DFT results

Within HSE06, Cd₃SiAs₆ [Pnn2] is found to have a calculated E_g of 1.1 eV.

Al5SiP4 [R3m] was studied in r²SCAN, where its bandwidth of hyperbolic dispersion equals 0.45 eV, its CIELAB chroma C*_ab equals 9, its CIELAB L* equals 51, its redness (a*) equals -1, its color coordinate b* equals -9 and its minimum plasma energy over polarizations equals 0.18 eV.

zinc-blende InAs was studied in HSE06+D3, where its magnetic moment per atom equals 0.0 μ_B/atom.

ZrCu [Pm-3m] was studied in r²SCAN, where its magnetic moment per atom equals 0.4 μ_B/atom.

Within r²SCAN, Mg₄SiS₆ [Cc] is found to have a K_0 of 41 GPa.

KAcTe₂ [R3̄m] (start: r²SCAN) was studied in G0W0 from r²SCAN, where its smallest direct quasiparticle gap from G0W0 on top of r2SCAN equals 3.70 eV and its lowest direct bandgap relative to the fundamental bandgap (one-shot GW from r2SCAN) equals 0.48 eV.

Ca₂BAsN₄(121) surface [I4̄] was studied in r²SCAN, where its γ_surf equals 0.9 J m⁻².

Within r²SCAN+D4, C12H11BNF3 [P1] is found to have a K_0 of 9 GPa.

Sc₅Ta₂B₁₂ [C2/m] was studied in r²SCAN, where its highest zone-centre vibrational wavenumber excluding the longitudinal-optical (LO) shift equals 848 1/cm, its wavenumber of the softest optical phonon equals 56 1/cm and its r.m.s. frequency √⟨ω²⟩ of the vibrational modes equals 537 1/cm.

The (100) surface of Ta13Nb2 [P42/mnm] was studied in GGA-PBEsol, where its γ_surf equals 2.8 J m⁻².

(NO₂)SbF₆ [Cmmm] was studied in r²SCAN+rVV10, where its formation enthalpy equals -1.8 eV per atom.

Within r²SCAN, inverse spinel MgIn₂O₄ [Imma] is found to have a shear elastic modulus of 59 GPa and a modulus of elasticity in tension of 156 GPa.

Pd₄Cu₂AgH₃ [I4mm] was studied in r²SCAN+rVV10, where its K_0 equals 167 GPa.

Within phonons at Γ and the response to a field (r²SCAN), Mg2Sb2Te5 [P-3m1] (temperature: 900, bands: hse06, carriers: holes, doping: 19) is found to have a static dielectric constant used in AMSET of 57.7 and an effective phonon energy for polar optical scattering of 21 meV.

Be₃HgPo₄ [P4̄3m] (temperature: 300) was studied in Boltzmann equation in PET-MAD, on a structure that the potential relaxed and DFT didn't, where its average phonon thermal conductivity at 300 K from Boltzmann transport with an ML potential equals 4.18 W/mK, its largest principal value of the lattice thermal conductivity tensor at 300 K (machine learning interatomic potential, phonon BTE) equals 4.18 W/mK, its κ_L along the lowest-κ direction at 300 K (MLIP, BTE) equals 4.18 W/mK, its max/min LTC anisotropy at 300 K (MLIP-BTE) equals 1.00, its direction-averaged LTC in the isotopically pure limit at 300 K (MLP-based phonon BTE) equals 4.19 W/mK and its MLIP-BTE average phonon linewidth normalized by frequency at 300 K equals 1.84 %.

MgIr₂P₂ [P3₂21] was studied in GGA-PBEsol, where its mass density equals 9.28 g/cm^3 and its energy above the lowest-energy combination of other phases equals 179 meV/atom.